compound & symmetry & system & functional & remark & result \\
\hline
a 5-atom Fe cluster on α-cristobalite SiO2(101) with 4.9 single silanols per nm² & - & unreacted with the surface & r2SCAN+rVV10 & this method missed its lab check; may include a change of the surface itself; rests on an intact structure that is metastable against reacting with the surface; the flat form may be barely stable, or a saddle; the flat form isn't level & energy of the heaped or upright form less the flat-lying form -2.30 eV \\
hydroxylated wurtzite ZnO(0001), with 5.6 bridging OH per nm² & - & N atom (in C4H12InN2; bonded to 2 C and In, and to Zn of the surface) of the adsorbed product of the step O-H* + In(NMe2)3 → O-In(NMe2)2* + HNMe2, coverage 0.92 per nm² & PBEsol ΔSCF on r2SCAN+rVV10 geometries & its lab check passed, but had no case like this; the slab has an unscreened polarization field; the slab's own field lowers the top's lines by roughly 0.2 eV against the substrate's; the product may have lower forms & core-level N 1s binding energy (from the vacuum level of the adsorbate-free surface, calibrated to one measured line) 401.56 eV \\
hafnium zirconate (HfZrO₄) & #7 & fluorine–strontium complex (FO–SrHf), polar orthorhombic phase, Hf and Zr in alternate (001) planes, charge 0, spin 1/2, on the O site with 2 Hf and 1 Zr at a mean 2.11 Å, about C1 symmetry, nucleus: O with 2 Hf at 2.12 to 2.19 Å, 1 O at 2.26 Å and 1 Zr at 2.26 Å, with the most spin & r2SCAN on HSE06 geometries & this charge is never the stable one; the defect's images may have set the spin's place; in a test radical the isotropic part was over 25% off the all-electron value & isotropic ¹⁷O hyperfine coupling a -81.2 MHz; axial ¹⁷O hyperfine coupling b (A∥ = a + 2b) -77.5 MHz \\
zinc monoselenide (ZnSe) & - & vacancy–vacancy complex (VSe–VZn), lowest-energy configuration for each charge state & r2SCAN meta-GGA & not checked against measurements & relaxation volume (charge 0) 2.1 Å³; slope of the formation energy with tensile biaxial strain in the (001) plane (charge 0) -7 meV/%; slope of the formation energy with tensile strain under uniaxial stress along [110] (charge 0, minimum over orientations) -11 meV/%; slope of the formation energy with tensile strain under uniaxial stress along [110] (charge 0, maximum over orientations) 4 meV/% \\
entrance-channel complex of the gas-phase TaCl₅ + GeH₃ → TaCl₄ + GeH₃Cl abstraction & - & doublet state & r2SCAN-D4//ωB97X-D3(BJ) & not checked against measurements; strong spin-orbit coupling is left out & enthalpy at 298 K relative to the separated reactants -31.1 kJ/mol \\
InGaZnO4 & P2/m & Zn on Ga's site next to a vacancy of Ga, with its cations ordered, net spin 1 μB at charge -1 and 0 μB at charge -2 & r2SCAN meta-GGA & one charge is never the lowest (negative U); the spin is unsure; the pair isn't bound at some charges; this method missed its lab check & transition level above valence band (-1/-2) 1.25 eV; transition level below conduction band (-1/-2) 0.54 eV \\
carbon-doped oxide (SiCOH) with one CH3 for every three Si (amorphous Si₃₀C₁₀O₅₅H₃₀ model) & - & reaction Si-CH3 + HBr → Si-Br + CH4 of one molecule with one Si-CH3 bond, attack on Si bonded to 3 O and 1 C, cleaving one 1.84 Å bond to C that carries 3 H and 1 Si, at 111°, 111° and 111° to that bond, site chosen for low TS energy & transition-state theory on r2SCAN+rVV10 & not checked against measurements; the glass is a bond-switching model; no tunnelling or back reaction & log10 of the prefactor in s⁻¹ (including the zero-point term, 25 °C) 12.1; log10 of the rate constant in s⁻¹ (once the molecule is beside the bond, 400 °C) -0.3; log10 of the rate per bond in s⁻¹ (in equilibrium with the gas at 1 bar, 400 °C) -4.9; log10 of the prefactor in s⁻¹ (including the zero-point term, 400 °C) 12.5; log10 of the rate constant in s⁻¹ (once the molecule is beside the bond, 900 °C) 5.2; log10 of the rate per bond in s⁻¹ (in equilibrium with the gas at 1 bar, 900 °C) -0.3 \\
aqueous-phase Si–O bond scission by H₃PO₄ + H₃O⁺ in the SiO₂ model cluster Si(OH)₂F-OSi(OH)₃ & - & extra explicit H2O: 3, etchant: 1 mol/L, preassociated, mechanism: associative & ωB97M-V/SMD//B3LYP-D4 & this method missed its lab check & Gibbs energy of the reactant complex relative to the separated reactants (25 °C) 12.3 kJ/mol; Gibbs energy of the first transition state relative to the separated reactants (Si-O forms, 25 °C) 52.4 kJ/mol; Gibbs energy of the first intermediate relative to the separated reactants (adduct, 25 °C) 39.6 kJ/mol; Gibbs energy of the second transition state relative to the separated reactants (H transfer, 25 °C) 63.5 kJ/mol; Gibbs energy of the second intermediate relative to the separated reactants (adduct, 25 °C) 55.3 kJ/mol; Gibbs energy of the third transition state relative to the separated reactants (Si-O breaks, 25 °C) 55.3 kJ/mol \\
a-Nb₂O₅ & - & reaction Nb-O + CH3OH → Nb-OCH3 + H-O of one molecule with one Nb-O bond, pre-reaction complex, site: 1.8 Å Nb–O bond selected for low product energy, Nb coordinated by 5 O, leaving O by 2 Nb, angle to the bond 142° & r2SCAN+rVV10 & a learned potential made the glass; other bonds change too & distance from the attacked Nb to the leaving O 1.91 Å; distance from the attacked Nb to the molecule's O 2.28 Å; distance from the molecule's O to the transferred H 1.05 Å; distance from the leaving O to the transferred H 2.53 Å \\
beta-gallium sesquioxide & #12 & iron–magnesium complex (FeGa–MgGa), charge +1, spin 3/2, on the Ga site with 6 O at a mean 2.00 Å and the Ga site with 6 O at a mean 2.00 Å, about C1 symmetry, nucleus: O with 1 Fe at 1.75 Å, 1 Ga at 1.92 Å and 1 Mg at 2.17 Å, 1.75 Å from the atom with the most spin & PBEsol on HSE06 geometries & the ground state is unsure & isotropic ¹⁷O hyperfine coupling a -6.32 MHz; axial ¹⁷O hyperfine coupling b (A∥ = a + 2b) 8.57 MHz; quadrupole coupling eQVzz/h of ¹⁷O -5.21 MHz; net spin on the atom (in its Voronoi cell) 0.268 electrons \\
H/Si(110) (H-capped everywhere but the reacting site) & - & band of the Si-Cl stretch of Cl bonded to Si (mixed with the motion of the slab's own bonds; one mode per cell) at the reacting site after the step BCl3(g) → BCl2* + Cl* (at two bonded surface atoms (bare Si and bare Si)), in-plane cell area of 1.3 nm² & rev-vdW-DF2 & the product may have lower forms & mean length of the stretching bonds 2.112 Å \\
β-Si₃N₄(101̄0) with 4.5 NH₂ and 4.5 NH per nm², after adsorbing 6.0 HF per nm² & - & surface area of 1.32 nm² per cell & r2SCAN+rVV10 & - & mean Bader charge before the modification (lifted surface N bonded to 1 H of the added atoms) -1.57 e; mean Bader charge after the modification (lifted surface N bonded to 1 H of the added atoms) -1.14 e \\
amorphous In-Ga-Zn oxide (In:Ga:Zn = 1:1:2) & - & O atom (bonded to 2 In, 1 Ga and 1 Zn; 3.53 Å from the defect) at an O vacancy with one H 4.3 Å away (charge -1; as H on metal; the missing O was bonded to 2 In and 2 Zn; the metals nearest to the vacant site are In at 1.7 Å, Zn at 1.9 Å, Zn at 2.0 Å, Zn at 2.6 Å and Zn at 3.3 Å) & r2SCAN meta-GGA & such values missed their lab check; a learned potential made the glass; it may ionize in a larger cell; metals trap two of the electrons, and in HSE06 such forms are almost never as stable as charge +1; includes a lasting rearrangement of the glass & quadrupole coupling C_Q of ¹⁷O -3.82 MHz; field-gradient asymmetry η 0.64 \\
Rh(111) (clean surface) & - & surface Rh atom (bonded to 9 Rh, and to 2 C of the adsorbate; 0.2 Å above the adsorbate-free surface's top heavy atom) beside intact adsorbed RuCp2, surface coverage 1.01 nm⁻² & RPBE ΔSCF on r2SCAN+rVV10 geometries & its lab check passed, but had no case like this; partly dissociated, with a bond stretched by over 18%; at best metastable, as a reacted form is lower & core-level Rh 3d5/2 binding energy (from the Fermi level, calibrated to one measured line) 307.13 eV; core-level Rh 3d5/2 binding-energy shift (relative to the substrate's own line) -0.09 eV \\
H interstitial in 4:1:1 (In:Ga:Sn) amorphous In-Ga-Sn oxide & - & avg. over sites & DD-PBE0 + transition-state theory with r2SCAN prefactors & a learned potential made the glass; not checked against measurements; in r2SCAN it would probably ionise first at most sites & log10 of the lowest-barrier hop's rate per second (charge -1, H moves among the metals, at 100 °C) 2.1; log10 of the lowest-barrier hop's rate per second (charge -1, H moves among the metals, at 250 °C) 5.3; log10 of the lowest-barrier hop's rate per second (charge -1, H moves among the metals, at 400 °C) 7.0 \\
TS3 for Si–Ge cleavage by HF in the SiGe cluster model SiF₃-Ge(GeH₃)₃ in aqueous solution & - & 3 further explicit waters, etchant at 1 mol/L, associative path; at this point: Si-O forms and H transfer & ωB97M-V/SMD//B3LYP-D4 & - & intrinsic atomic orbital charge on the central Si 2.11 e; intrinsic atomic orbital charge on the leaving Ge -0.33 e; Si-O Wiberg bond order (forming bond) 0.32 \\
first transition state in the aqueous cleavage of the Ti-O bond of Ti(OSiH3)2(OH)-OSiH3 (a cluster model of a silicate of Ti) by HF2⁻ & - & 3 further explicit waters, etchant at 1 mol/L, a path on which the metal first binds the new group; at this point: Ti-F forms and H transfer & ωB97M-V/SMD//B3LYP-D4 & - & Ti-O Wiberg bond order (bond to the leaving group) 0.86; intrinsic atomic orbital charge on the central Ti 1.46 e; intrinsic atomic orbital charge on the leaving O -0.89 e; Ti-F Wiberg bond order (forming bond) 0.12 \\
cubic scandium trialuminide (Al₃Sc) & #221 & L1_2 ordered cubic structure, compression along [111] under uniaxial stress (other components relaxed) & r2SCAN meta-GGA & past the first instability in r2SCAN & transverse strain (perpendicular to the load and to [1-10], at 14% compressive strain) 4.2 %; transverse strain (perpendicular to the load and to [1-10], at 16% compressive strain) 5.6 %; transverse strain (perpendicular to the load and to [1-10], at 18% compressive strain) 7.4 %; transverse strain (perpendicular to the load and to [1-10], at 19% compressive strain) 8.2 %; transverse strain (perpendicular to the load and to [1-10], at 20% compressive strain) 9.3 %; transverse strain (perpendicular to the load and to [1-10], at 22% compressive strain) 13.1 % \\
Mn substituting for Mo at the coincidence interface of tetragonal MoSi₂(110) with Si-terminated 3C-SiC(111) & - & Mo replaced by a solute atom 1.4 Å from the interface, coverage one solute per 0.71 nm², 4 and 9 surface cells matched, relative rotation 0.1°, SiC strained -2% and -2.3% & r2SCAN meta-GGA & not checked against measurements; an idealized interface, with no sites tried inside the SiC & segregation energy from a substitutional site in bulk MoSi2 (negative if bound) -1.23 eV \\
gallium mononitride (GaN) & - & arsenic–lithium complex (AsN–LiGa), charge state 0 & r2SCAN meta-GGA & HSE06 may give another structure & Bader charge of N (mean over 3 atoms 2.1 Å from the defect's centre) -1.55 e; Bader charge of Ga (mean over 3 atoms 3.1 Å from the defect's centre, the lower in value of 2 sorts there) 1.40 e; Bader charge of Ga (one atom 3.1 Å from the defect's centre, the higher in value of 2 sorts there) 1.63 e; Bader charge of Ga (mean over 2 atoms 3.3 Å from the defect's centre) 1.60 e; Bader charge of Ga (one atom 3.4 Å from the defect's centre) 1.58 e; Bader charge of Ga (one atom 3.5 Å from the defect's centre) 1.58 e \\
a shorted capacitor of polar (Pca21) Hf0.5Zr0.5O2 (111) between Pt(111) electrodes & - & 6 cation planes thick, ordered alloy, fcc Pt strained to fit the film, abrupt single-domain model, polarization counted from cubic fluorite, with W in place of all the outermost cations and 1 O added for each outermost cation at its top interface & RPBE on r2SCAN+rVV10 geometries & not checked against measurements; an electrode reconstructed; sensitive to spin & difference between the polarities in the two interfaces' mean electron barrier (polarized up minus down) -0.19 eV \\
amorphous gallium zinc oxide with an atomic Ga:Zn ratio of 1:2 & - & O atom (bonded to 1 Ga and 2 Zn; to 1 Ga and 3 Zn without the defect; 1.57 Å from the defect) at an O vacancy holding two H (charge +2; as one H on metal and a hydroxyl; the missing O was bonded to 2 Ga and 1 Zn; nearest metals Ga at 1.9 Å, Ga at 1.9 Å, Ga at 2.9 Å, Zn at 3.0 Å and Zn at 3.3 Å) & LAK on r2SCAN geometries & such values missed their lab check; a learned potential made the glass & quadrupole coupling C_Q of ¹⁷O 3.27 MHz \\
c-boron monoarsenide & - & chromium substitutional on boron (CrB), spin-polarized, total moment 2 μB at charge state +1 and 3 μB at charge state 0 & r2SCAN meta-GGA & may be a broken-symmetry spin state; the carrier changes its orbital on the way; such barriers missed their lab check, and real ones can be far lower & Marcus capture barrier (electron capture at charge +1) 1.10 eV; Marcus capture barrier (hole capture at charge 0) 0.02 eV \\
gas-phase dissociative ionization e⁻ + SnH3(NEt2) → SnH3⁺ + NEt2 + 2 e⁻ & - & - & CCSD(T)//ωB97X-D3(BJ) & not checked against measurements & thermochemical threshold energy at 0 K 10.24 eV \\